Computed values

tetragonal (P42/nmc) Hf0.5Zr0.5O2 with N on 3.12% of the anion sites and compensating vacancies on 1.56% of the O sites, clamped to the polar phase's (111) plane at +2% biaxial strain, in its own lowest orientation, one quasi-random Hf16Zr16O61N2 cell by r²SCAN (remark: the same calculation in r2SCAN+rVV10 missed its lab check; the tetragonal cell is distorted, and is tetragonal only on average) → energy relative to the polar orthorhombic Pca2_1 film 9.9 meV per formula unit